Simulation summary

* Mg2Zn2SnGeO8 (No. 12): HSE06 hybrid DFT (remark: doubtful: it includes the strain energy of another functional's geometry) excess enthalpy over a mechanical mixture of Imma MgZnSnO4 and Imma MgZnGeO4 10.40 meV atom⁻¹